Computed values

## Be+Hf co-substituted GaN in the zinc blende structure (cation site fractions: Be 25%, Hf 25%), fully relaxed, single Ga24Be12Hf12N48 SQS
r2SCAN results
remark: not checked against measurements
energy above the wurtzite phase: 74.6 meV per formula unit

## gas-phase ion-pair formation e⁻ + SiPhF2 → SiPhF⁺ + F⁻ + e⁻
CCSD(T)//ωB97X-D3(BJ) results
remark: not checked against measurements
thermochemical threshold E_th(0 K): 10.13 eV

## α-cristobalite SiO2(101) with 4.9 single silanols per nm², band of the bend of OH bonded to Si (mixed with the Si-O stretch of OH bonded to Si; motion of the slab's own bonds; the 3rd highest in wavenumber of 3 such; 2 modes per cell) at the reacting site before the step Zr-O-H* + HfCl4 → Zr-O-HfCl3* + HCl (earlier: ZrCl4 binds at O-H and loses Cl as HCl, then H2O replaces the grafted group's Cl with OH, releasing HCl (three times)), 1.6 nm² cell
r2SCAN+rVV10 results
portion of the band attributable to the stated motion: 53 %

## the reaction Cu(acac)2(g) + 3/2 O2(g) → Cu(s) + 2 CH3C(O)CHO(g) + 2 CH2CO(g) + H2O(g), acac: acetylacetonate
rev-vdW-DF2 results
remark: this method missed its lab check, putting depositions too far uphill
electronic energy of reaction: -1.42 eV
thermodynamic driving force as ΔG of reaction at 200 °C, each gas at 1 bar: -3.95 eV
thermodynamic driving force as ΔG of reaction at 300 °C, each gas at 1 bar: -4.41 eV
thermodynamic driving force as ΔG of reaction at 400 °C, each gas at 1 bar: -4.87 eV